Computed values

An atomically thin sheet of TiMo₂S₆ was studied in PBEsol, where its average nearest-neighbor distance equals 2.380 angstrom, its out-of-plane distance between the outermost atoms equals 3.356 angstrom, its unit-cell parameter a equals 3.186 angstrom, its lattice constant b equals 16.74 angstrom and its Mo-site bond length averaged over the 6 nearest neighbours equals 2.423 angstrom. Within PBEsol, Pb2GeSiO8 (Cmm2) (on the lattice of Sn2GeSiO8) is found to have an average nearest-neighbor distance of 1.845 angstrom and a Pb-site bond length averaged over the 6 nearest neighbours of 2.092 angstrom. Within PBEsol, rhombohedral In₂AlGaO₆ (R3) (+0.75% [11̄00]/[0001] shear strain) is found to have an average nearest-neighbor distance of 1.957 angstrom, a shortest Al–neighbor distance in the first coordination shell of 1.890 angstrom and a maximum first-shell Al–neighbour separation r_max of 2.001 angstrom. trigonal GeBi₂Sb₂Te₇ (P3m1) ((0001) biaxial strain, ε_∥ = -2.4%, ε_⊥ = 0) was studied in rev-vdW-DF2, where its average nearest-neighbor distance equals 3.020 angstrom, its shortest Te–neighbor distance in the first coordination shell equals 2.965 angstrom and its maximum first-shell Te–neighbour separation r_max equals 3.235 angstrom. trigonal PbZnSSe (P3m1) (at the lattice parameters of PbCdSSe) was studied in PBEsol, where its average nearest-neighbor distance equals 2.551 angstrom and its Zn-site bond length averaged over the 4 nearest neighbours equals 2.540 angstrom. Within PBE+D3(BJ), trigonal TaWSSe₃ (P3m1) (ε = -4.5% along [112̄0], all other strain components zero) is found to have an average nearest-neighbor distance of 2.501 angstrom, a shortest Ta–neighbor distance in the first coordination shell of 2.555 angstrom and a maximum first-shell Ta–neighbour separation r_max of 2.579 angstrom. orthorhombic WMo₂ReSe₈ (Pmm2) ((010) biaxial strain, ε_∥ = +2%, ε_⊥ = 0) was studied in PBE+D3(BJ), where its average nearest-neighbor distance equals 2.528 angstrom, its shortest W–neighbor distance in the first coordination shell equals 2.540 angstrom and its maximum first-shell W–neighbour separation r_max equals 2.542 angstrom. Within r²SCAN, monoclinic ordered Mg₀.₂₅Zn₀.₇₅O (Pm) ((010) biaxial strain, ε_∥ = +1.5%, ε_⊥ = 0) is found to have an average nearest-neighbor distance of 1.988 angstrom, a shortest Mg–neighbor distance in the first coordination shell of 1.975 angstrom and a maximum first-shell Mg–neighbour separation r_max of 1.990 angstrom. LiInO2 (I41/amd) (-3.6% biaxial strain in the (001) plane, other dimensions held) was studied in PBEsol, where its average nearest-neighbor distance equals 2.095 angstrom, its shortest O–neighbor distance in the first coordination shell equals 2.095 angstrom and its maximum first-shell O–neighbour separation r_max equals 2.200 angstrom. NaBaCeSbO6 (F-43m) (-1% uniaxial strain along [111]) was studied in PBEsol (remark: doubtful: the cells may differ in a second way, such as a distortion that only some of them made, so their differences needn't come from the stated change), where its average nearest-neighbor distance equals 2.187 angstrom, its shortest Ce–neighbor distance in the first coordination shell equals 2.194 angstrom and its maximum first-shell Ce–neighbour separation r_max equals 2.204 angstrom. monoclinic CuAsCl₄ (C2/m) (at the lattice parameters of CuSbCl₄) was studied in PBE+D3(BJ), where its average nearest-neighbor distance equals 2.514 angstrom and its As-site bond length averaged over the 6 nearest neighbours equals 2.541 angstrom. Within PBEsol, a sheet of WVS4 (+2.4% biaxial strain in its plane) is found to have an average nearest-neighbor distance of 2.368 angstrom, an out-of-plane distance between the outermost atoms of 2.991 angstrom, a shortest W–neighbor distance in the first coordination shell of 2.392 angstrom and a maximum first-shell W–neighbour separation r_max of 2.405 angstrom. Within PBE, InGaAsBi (Pmm2) (+2.4% biaxial strain in the (100) plane, other dimensions held) is found to have an average nearest-neighbor distance of 2.700 angstrom, a shortest As–neighbor distance in the first coordination shell of 2.614 angstrom and a maximum first-shell As–neighbour separation r_max of 2.758 angstrom. Within PBEsol, an atomically thin sheet of Y₂Sb₄Te₉ (at the lattice parameters of Bi₂Sb₄Te₉) is found to have an average nearest-neighbor distance of 2.977 angstrom, an out-of-plane distance between the outermost atoms of 7.338 angstrom and an Y-site bond length averaged over the 6 nearest neighbours of 3.061 angstrom. Within PBE, monoclinic SnGe₃Si₂N₈ (Pm) ((001) biaxial strain, ε_∥ = +1%, ε_⊥ = 0) is found to have an average nearest-neighbor distance of 1.824 angstrom, a shortest N–neighbor distance in the first coordination shell of 1.766 angstrom and a maximum first-shell N–neighbour separation r_max of 2.023 angstrom. TiSi2O6 (C222) (on the lattice of SnSi2O6) was studied in PBEsol, where its average nearest-neighbor distance equals 1.661 angstrom and its Ti-site bond length averaged over the 4 nearest neighbours equals 1.815 angstrom.